Computed values

Task: estimate the RPBE//rev-vdW-DF2 result for the SiH4 adsorbate on a C54-type TiSi2(111) slab with Si termination and 3.7 preadsorbed N(CH3)2 per nm² (1.36 nm² of surface per periodic cell) (remark: a rough estimate, and no saddle).
Answer: penetration barrier through the adlayer, relative to the gas-phase molecule 0.42 eV

Task: estimate the RPBE//rev-vdW-DF2 result for H2 on Ru(0001) with 5.9 preadsorbed C2H5 per nm² (1.02 nm² of surface per periodic cell) (remark: a rough estimate, and no saddle).
Answer: penetration barrier through the adlayer, relative to the gas-phase molecule 0.57 eV

Q: What does rev-vdW-DF2 give for Ir(acac)(CO)2 adsorbed on Ir(111) precovered with 6.2 CH3 per nm² (1.61 nm² cell, acac: acetylacetonate) (remark: a rough estimate, and no saddle; the path's top lies elsewhere)?
A: The penetration barrier through the adlayer, relative to the gas-phase molecule is 0.15 eV.

Task: estimate the r²SCAN+rVV10//rev-vdW-DF2 result for Ni(dmap)2 adsorbed on Ni-terminated δ-Ni2Si(100) (axes b < a < c) precovered with 5.1 I per nm² (1.57 nm² cell, dmap: 1-dimethylamino-2-propoxide) (remark: a rough estimate, and no saddle).
Answer: penetration barrier through the adlayer, relative to the gas-phase molecule 0.26 eV

Task: estimate the r²SCAN+rVV10//rev-vdW-DF2 result for Al(CH3CH(CH2)CH3)3 adsorbed on Al/Ni-terminated NiAl(110) precovered with 3.0 (Cp) per nm² (1.64 nm² of surface per periodic cell) (remark: a rough estimate, and no saddle; the path's top lies elsewhere).
Answer: penetration barrier through the adlayer, relative to the gas-phase molecule 0.34 eV

Q: What does optB88-vdW//rev-vdW-DF2 give for SiH4 adsorbed on Cl-precovered Mo(110) with 8.9 Cl atoms per nm² (1.12 nm² of surface per periodic cell) (remark: a rough estimate, and no saddle)?
A: The penetration barrier through the adlayer, relative to the gas-phase molecule is 0.89 eV.

Q: What does r²SCAN+rVV10//rev-vdW-DF2 give for SiH2Cl2 adsorbed on Co/Si-terminated CoSi(100) precovered with 8.5 Cl per nm² (1.17 nm² cell) (remark: the slab's lower magnetic state isn't used; a rough estimate, and no saddle)?
A: The penetration barrier through the adlayer, relative to the gas-phase molecule is 0.61 eV.

Q: What does optB88-vdW//rev-vdW-DF2 give for Si2H6 adsorbed on Si-terminated TaSi2(10-12) precovered with 6.5 I per nm² (1.53 nm² cell) (remark: the search may have missed a lower arrangement of the layer; a rough estimate, and no saddle; the path's top lies elsewhere)?
A: The penetration barrier through the adlayer, relative to the gas-phase molecule is 1.12 eV.